DFT results

Crystal & Functional & Result \\
\hline
Al0.125Ga0.875As0.5625P0.4375/In0.625Ga0.375As0.25P0.75 heterostructure grown on GaAs(001) & HSE06 with spin–orbit coupling & conduction-band offset (In0.625Ga0.375As0.25P0.75 minus Al0.125Ga0.875As0.5625P0.4375) -0.382 eV; valence-band offset (Al0.125Ga0.875As0.5625P0.4375 minus In0.625Ga0.375As0.25P0.75) 0.033 eV; calculated band gap of Al0.125Ga0.875As0.5625P0.4375 1.780 eV; calculated band gap of In0.625Ga0.375As0.25P0.75 1.430 eV \\
VH2(111)/AgCuS(001) & r²SCAN+rVV10 & shortest nearest-neighbor distance across the interface 2.22 Å; potential step due to the interface dipole -0.64 eV \\